Simulation summary

With PET-OMat-S (machine-learned potential), we obtain for HfTi₃Si₂ (Fmm2) a lowest optical phonon at the zone centre (negative if imaginary) of 134.6 cm⁻¹.
Calculations on CoPd₂RuGe₈ (C2) with PET-OMat-S (machine-learned potential) yield a lowest optical phonon at the zone centre (negative if imaginary) of 71.77 cm⁻¹.
Calculations on AlB₄NP₄ (R3m) with MACE-MPA-0 (machine-learned potential) yield a lowest optical phonon at the zone centre (negative if imaginary) of 75.75 cm⁻¹.
With MACE-MPA-0 (machine-learned potential), we obtain for WSi₈ (I4/mmm) a lowest optical phonon at the zone centre (negative if imaginary) of -149.9 cm⁻¹.
Calculations on Nb₃W₂Mo₂ (R3̄m) with PET-OMat-S (machine-learned potential) yield a lowest optical phonon at the zone centre (negative if imaginary) of 130.4 cm⁻¹.
With SevenNet-l3i5 (machine-learned potential), we obtain for TiTa3Nb2Ru6 (P4mm) a lowest optical phonon at the zone centre (negative if imaginary) of -58.67 cm⁻¹.
With rVV10, we obtain for Sn2Se3 (R-3m) a lowest optical phonon at the zone centre (negative if imaginary) of 44.23 cm⁻¹.
With PET-MAD-S 1.6 (machine-learned potential), we obtain for Ba₃LiMg₄ (P4/mmm) a lowest optical phonon at the zone centre (negative if imaginary) of 34.66 cm⁻¹.
Calculations on C₈H₆Se₂ (P2₁/c) with rVV10 yield a lowest optical phonon at the zone centre (negative if imaginary) of 32.07 cm⁻¹.
With HISS, we obtain for HfTiPd2Ge4 (P4mm) a lowest optical phonon at the zone centre (negative if imaginary) of 83.90 cm⁻¹.
Calculations on C24H20ClNO2Te2 (P-1) with rVV10 yield a lowest optical phonon at the zone centre (negative if imaginary) of 27.71 cm⁻¹.
Calculations on MgSnN₂ (R3̄m) with SevenNet-0 (machine-learned potential) yield a lowest optical phonon at the zone centre (negative if imaginary) of 130.4 cm⁻¹.